Computed values

* Ga3Al2N2P3 (space group I-4m2): MACE-MPA-0 (machine-learned potential) modulus of rigidity (Hill average) 44.04 GPa, E_VRH 115.5 GPa, elastic stiffness constant C11 162.5 GPa, elastic stiffness constant C12 54.77 GPa, elastic stiffness constant C13 86.72 GPa, elastic stiffness constant C33 136.9 GPa
* Pd₁₂Hf₃Ca (space group P4/mmm, no. 123), Zr_Hf center (site 1 of 2), 1/6 substitution: r2SCAN DOS near EF (about ±0.4 eV) 0.239 states/eV per atom
* PrCoGe (space group P4/nmm): r2SCAN (remark: doubtful: it includes the strain energy of another functional's geometry) formation energy per atom -0.6 eV atom⁻¹
* La2Pd4AuSb3 (space group P-4m2), neutral Sb vacancy (4-fold site), 30-atom cell: r2SCAN DOS near EF (about ±0.4 eV) 0.517 states/eV per atom
* (112̄0) Al₂AgAu₂Mg surface (space group P3̄m1, no. 164), 9.0 Å thin film: r2SCAN (remark: doubtful) DOS near EF (about ±0.2 eV) 0.355 states/eV per atom
* Ir₃Ru₂NiBa₃Sb₄As₂ (space group C2, no. 5): r2SCAN+rVV10 (remark: doubtful: it includes the strain energy of another functional's geometry) formation energy per atom -0.6 eV atom⁻¹
* Ti₂Hf₃S₂Se₈ (space group P3m1, no. 156), V_Ti⁰ center (next to 6 Se), supercell of 45 atoms: r2SCAN+D3(BJ) theoretical energy gap between occupied and unoccupied states 0.189 eV
* InSbSe (space group Pm), sheet, 2 layers: GAM (remark: doubtful) ionization potential 4.6 eV
* Bi₂CaO₄ (space group C2/m, no. 12), Zr_Bi center, 1/8 substitution: PBEsol substitutional energy -4.3 eV
* NaCdSbS3 (space group C2/c), (110) surface, 8.5 Å film: PBEsol+D3(BJ) ionization potential 4.9 eV
* Mg2CdZnTe4 (space group I-42m): HSE06 theoretical maximum bandgap in the neighbourhood of the Fermi energy 2.432 eV, theoretical energy gap between occupied and unoccupied states 2.432 eV
* Pd3B2 (space group R-3c): PBEsol bulk modulus B0 204 GPa
* CdSiP2 (space group I-42d), Mg substituting for Cd, 1 in 8: HSE06 theoretical maximum bandgap in the neighbourhood of the Fermi energy 2.019 eV, theoretical energy gap between occupied and unoccupied states 2.019 eV; vs expt.: undoped CdSiP2 (chalcopyrite, I-42d): band gap = 2.2 eV (0 K)
* (001) silver(I) sulfite surface (space group P2₁/c, no. 14), 4.7 Å thin film: PBEsol E_vac − E_CBM 3.6 eV
* (110) GaZnAg surface (space group I4mm, no. 107), 12.2 Å thin film: TASK vacuum work function 4.0 eV
* BaSbO₂Cl (space group Cmcm, no. 63): r2SCAN+D3(BJ) formation energy per atom -2.4 eV atom⁻¹